5-layer WSe₂ with AbA BaB AbA BaB AbA stacking, sites lettered from the bottom, anions in capitals by optB86b-vdW (remark: not checked against measurements; sensitive to the choice of valence shells) -> interlayer binding energy per interface 25.43 meV/Å²
Ge, Co interstitial, charge +1, 2 unpaired electrons, no free-carrier scattering by r²SCAN + T-matrix and Boltzmann transport (remark: this method missed its lab check on dopants that give free carriers; leaves out scattering by the defect's spin or reorientation) -> lattice thermal conductivity (LTC) with 1 × 10^17 defects/cm^3 at T = 300 K 60.4 W/m-K, 300 K lattice thermal conductivity at a defect density of 1E18 cm-3 60.1 W/m-K, 300 K lattice thermal conductivity at a defect density of 1E19 cm-3 58.1 W/m-K, phonon thermal conductivity at 300 K and a defect density of 1 × 10²⁰ cm⁻³ 46.6 W/m-K, lattice thermal conductivity (LTC) with 1 × 10^21 defects/cm^3 at T = 300 K 25.1 W/m-K
substitutional W (for Ni) at the NiAl(110)‖BLG coincidence interface, one solute atom per 1.04 nm², matched at 9:20 surface cells, rotated by 30°, graphene strained by 0.8% and -1.2% by r²SCAN+rVV10 (remark: not checked against measurements; an idealized interface, with no sites tried inside the graphene) -> energy change on moving the solute from a substitutional site in bulk NiAl to the most stable segregation site -0.14 eV
single Si-for-N substitution in the top atomic plane of a TiN(100) slab, Si relaxes off the site by rev-vdW-DF2 (remark: this method missed its lab check on pure metals; reference state: run without spin, though it may be magnetic) -> impurity segregation energy, E(this site) − E(same site type 4.3 Å deep) -4.22 eV
an O vacancy with added H near the interface of SiO2 on Si(001), 0.3 Å into the Si from interface 1 by HSE06 (remark: one site in one model; the defect moves or rebonds away from this site; not checked against measurements) -> E_B for H relative to H_i 2.3 Å into a-SiO₂ (E_F at Si CBM, E_B > 0 bound) 0.31 eV
AlN, Os replacing Al, charge -2, spin 3/2, about C3v symmetry, nucleus: Al with 4 N at 1.83 to 1.91 Å, 3.36 Å from the atom with the most spin, mean of 3 alike by HSE06 (remark: the isotropic part lacks core polarization) -> smallest-magnitude principal value of the ²⁷Al hyperfine tensor 4.31 MHz, principal ²⁷Al hyperfine coupling of second-largest magnitude 5.06 MHz, largest-magnitude principal value of the ²⁷Al hyperfine tensor 6.09 MHz
F-43m InSb host with germanium incorporated at 1.56% of the indium lattice positions (2.3×10²⁰ cm⁻³), periodic array of neutral dopants, at the undoped r2SCAN+rVV10 lattice by r²SCAN (remark: not checked against measurements) -> mean linear strain ε_lin if the fixed-cell constraint were released -0.019 %, dopant lattice expansion coefficient β = (Δa/a)/N -0.83 Å3, calculated change in E_g due only to the lattice strain from the dopants 0.003 eV
clean GaN (101̄0), reaction SiH2Cl2(g) → SiH2Cl* + Cl* (dissociative adsorption; SiH2Cl goes to the Ga atom and Cl to the N atom) at two top atoms that face each other across a trough (bare Ga and bare N), 1.32 nm² cell by transition-state theory on HSE06-D3(BJ)//r²SCAN+rVV10 (remark: r2SCAN+rVV10 missed its lab check on barriers; a lower path may exist) -> log10 of the gas-surface reaction rate in s⁻¹ per free site at a reactant gas pressure of 1 Torr and 700 °C -9.1, log10 of the gas-surface reaction rate in s⁻¹ per free site at a reactant gas pressure of 1 Torr and 900 °C -7.2, log10 of the gas-surface reaction rate in s⁻¹ per free site at a reactant gas pressure of 1 Torr and 1100 °C -5.8, log10 of the surface reaction rate constant in s⁻¹, starting from the adsorbed state, at 700 °C -2.2, log10 of the surface reaction rate constant in s⁻¹, starting from the adsorbed state, at 900 °C 0.2, log10 of the surface reaction rate constant in s⁻¹, starting from the adsorbed state, at 1100 °C 2.0
diamond (C), B-vacancy complex (Va_C–B_C), net spin 2 μB at charge -1 and 1 μB at charge -2 by DD-r²SCAN (remark: the pair isn't bound at some charges) -> (2−/1−) defect level above the top of the valence band 4.53 eV, (2−/1−) defect level below the bottom of the conduction band 1.05 eV
gaseous YH(NEtMe)2, name: bis(ethylmethylamido)hydridoyttrium by binary-encounter-Bethe (BEB) theory on Hartree-Fock orbitals with an ωB97M-V threshold (remark: not checked against measurements) -> Maxwellian-averaged ionization rate coefficient at an electron temperature of 2 eV 1.1e-15 m³/s, Maxwellian-averaged ionization rate coefficient at an electron temperature of 3 eV 6.9e-15 m³/s, Maxwellian-averaged ionization rate coefficient at an electron temperature of 5 eV 3.9e-14 m³/s, Maxwellian-averaged ionization rate coefficient at an electron temperature of 10 eV 1.9e-13 m³/s
reaction MoCp2Cl2* + H* → MoCp2Cl* + HCl* on Mo(110) precovered with 11.4 H per nm², 1.75 nm² cell by optB88-vdW//rev-vdW-DF2 (remark: the same calculation in rev-vdW-DF2 missed its lab check on clean surfaces' barriers; a lower path, on which other bonds change too, may exist; the clean surface was searched harder than the layer; only an estimate, as no saddle converged; it binds differently on the clean surface; the clean surface's cell may differ in width; the clean surface's value is doubtful) -> E_TS(covered) − E_TS(clean), both relative to the gas phase 0.63 eV
F-43m GaAs host with thallium incorporated at 3.12% of the gallium lattice positions (6.9×10²⁰ cm⁻³), periodic array of neutral dopants, at the undoped r2SCAN lattice, no spin-orbit coupling by LAK on r²SCAN geometries (remark: not checked against measurements) -> number of mobile carriers per dopant in the bands of the host 0.00
PbZrO₃ in Pbam, Co interstitial by r²SCAN with HSE06 band edges (remark: a lower state may be missing; less sure for a partly filled d or f shell; a charge may not be stable; the host's gap is unsure) -> (3+/4+) defect level above the top of the valence band 0.53 eV, (3+/4+) defect level below the bottom of the conduction band 3.33 eV, (0/1+) defect level above the top of the valence band 3.02 eV, (0/1+) defect level below the bottom of the conduction band 0.83 eV, (1−/0) defect level above the top of the valence band 3.21 eV, (1−/0) defect level below the bottom of the conduction band 0.64 eV
MgO, Ga–Ga defect pair (Ga_Mg–Ga_Mg), in its lowest form at each charge by DD-r²SCAN (remark: not checked against measurements) -> relaxation volume in charge state 0 12.2 Å3, minimum dE_f/dε over defect orientations for biaxial tensile strain in the (001) plane, charge state 0 -194 meV/%, upper bound over defect orientations of the formation energy change per unit tensile biaxial strain in the (001) plane, defect charge 0 -188 meV/%, rate of change of the formation energy with uniaxial-stress tensile strain along [110], q = 0, lowest value over orientations -113 meV/%, dE_f/dε for uniaxial stress ∥ [110] (ε > 0 in tension, q = 0, max. over orientations) -63 meV/%
pre-reaction complex of the gas-phase ligand exchange MoO₂F₂ + SiH(CH₃)₃ → MoH(O)₂F + SiF(CH₃)₃, singlet by ωB97X-D3(BJ) -> relative entropy at 298 K and 1 bar (vs. separated reactants) -144.8 J/(mol K), Hirshfeld group charge Q of the atoms originating from the first reactant -0.07 e
zinc-blende Si₀.₅Ge₀.₅, Co interstitial, an ordered alloy, charge 0, spin 3/2, about Td symmetry, nucleus: Ge with 4 Si at 2.40 to 2.43 Å and 1 Co at 2.80 Å, 2.8 Å from the atom with the most spin, mean of 6 alike by PBEsol on HSE06 geometries (remark: not a gapped ground state in this method) -> spin density integrated over the atom's Voronoi cell 0.015 electrons